First-principles data

Ga3Al2N4P in Cm, Sn substituting for Ga (next to 4 N), 1 in 9 by PBEsol => N(E) within ~0.4 eV of EF 0.119 states/eV per atom